Computed values

When Sc-site Lu (Lu(Sc)) (6-fold site) in Sc5InAl2 (space group I4/mcm, No. 140) (1 out of 20) is calculated with rev-vdW-DF2 (remark: doubtful: it includes the strain energy of another functional's geometry), the substitution energy E_sub is 0.2 eV. When an ultrathin sheet of GeTe (space group R-3m, No. 166) (N = 4 layers) is calculated with r²SCAN+rVV10, the mean nearest-neighbour distance is 2.747 Å, the out-of-plane distance between the outermost atoms is 29.31 Å and the mean layer spacing is 8.172 Å. When a (001) film of Pt2NiCu3 (about 11 Å thick (on the ordered crystal's own axes), with Ru for the outermost Cu) is calculated with r²SCAN, the density of states within about 0.2 eV of the Fermi energy is 0.746 states/eV per atom, the spin polarisation in the vicinity of the Fermi level is -35.17 % and the largest atomic spin magnetic moment is 2.094 μB. We ran r²SCAN on the TiSnS3Se(110) surface (space group Imm2, No. 44) (5.0 Å thick film) and found that its workfunction is 5.1 eV. We ran r²SCAN on the Nb2SC MAX phase(11-20) surface (4.9 Å thick film) and found that its surface formation energy is 1.9 J m⁻². We ran r²SCAN on Se-site Sb (Sb(Se)) (next to 3 Mg and 1 Zn) in Mg2CdZn2Se5 (space group Imm2, No. 44) (10% Sb doping) (remark: doubtful) and found that its cell length a is 4.090 Å, its b-axis length is 21.06 Å and its unit-cell parameter c is 6.027 Å. We ran PBEsol on the MgSc2B6(10-10) surface (space group P6/mmm, No. 191) (18.6 Å thick film) and found that its surface formation energy is 3.1 J m⁻². When the (100) surface of BaZnIn3 (space group I4mm) (9.4 Å film) is calculated with HSE06, the workfunction is 3.6 eV. We ran MACE-MPA-0 (machine-learned potential) on TiVGe (space group P4/nmm) and found that its stiffness matrix element C44 is 81.67 GPa and its Hill-averaged Poisson ratio is 0.296. When a neutral S vacancy (V(S)) (site 2 of 4) in Rb2AgPS4 (space group P-1, No. 2) (32-atom supercell, elemental reference states) is calculated with r²SCAN+SOC (remark: doubtful: it includes the strain energy of another functional's geometry), the E_form is 1.7 eV. When YAgS2 (space group P212121) is calculated with HSE06, the calculated maximum bandgap in the neighbourhood of the Fermi energy is 2.562 eV and the calculated energy gap between occupied and unoccupied states is 2.562 eV. When an ultrathin sheet of Pt2SSe3 is calculated with rVV10, the ionization potential is 5.9 eV. When LaVO4 (space group I4_1/a, No. 88) is calculated with HSE06, the cell length a is 5.185 Å and the unit-cell parameter c is 11.94 Å. We ran HSE06 on a neutral O vacancy (V(O)) (next to 2 Fe) in Ba3HfFe2O9 (space group P-3m1, No. 164) (30-atom supercell) and found that its calculated maximum bandgap in the neighbourhood of the Fermi energy is 0.597 eV, its calculated energy gap between occupied and unoccupied states is 0.000 eV, its net spin magnetisation per cell is 18 μB and its largest atomic spin magnetic moment is 3.998 μB. We ran rVV10 on Bi2Te2Se (space group Cm) and found that its average volume per atom is 35 A^3/atom. When Ir-site Ni (Ni(Ir)) (site 2 of 2) in TiCrIr6 (space group P-6m2, No. 187) (1 out of 18) is calculated with MACE-MPA-0 (machine-learned potential), the substitution energy E_sub is 0.3 eV. When the (10-10) surface of IrPd2Te6 (space group P-31m) (18.5 Å film) is calculated with PBEsol, the surface formation energy is 0.7 J m⁻². In the lab, Cu2O (Pn-3m) shows a work function of 5.15 eV (photoemission). We ran vdW-DF2 on a (311) slab of cuprite (Cu2O) (7.6 Å thick film) and found that its workfunction is 5.7 eV. When LiCdPSe4 (space group I-4, No. 82) is calculated with MACE-MPA-0 (machine-learned potential), the stiffness matrix element C44 is 8.94 GPa, the Hill-averaged Poisson ratio is 0.332, the v_L (polycrystal) is 2.738 km s⁻¹, the isotropic aggregate V_S is 1.372 km s⁻¹ and the Debye temperature (elastic) is 150.2 K. When BaSrAu4 (space group P6/mmm) is calculated with HSE06, the calculated energy band gap is 0.0 eV. We ran r²SCAN on the Ta3Ga2N(001) surface (space group P4_132, No. 213) (5.2 Å thick film) and found that its density of states within about 0.2 eV of the Fermi energy is 0.569 states/eV per atom. We ran SOGGA on SnSb3Te6 (space group Cm, No. 8) (remark: doubtful: it includes the strain energy of another functional's geometry) and found that its E_f is -0.1 eV/atom. We ran PBEsol on GdNi2Al5 (space group C2/m, No. 12) and found that its density of states within about 0.4 eV of the Fermi energy is 0.438 states/eV per atom, its spin polarisation in the vicinity of the Fermi level is -21.49 % and its largest atomic spin magnetic moment is 6.789 μB. We ran r²SCAN on CaZn2Sn2 (space group I4/mmm, No. 139) and found that its average volume per atom is 23 A^3/atom.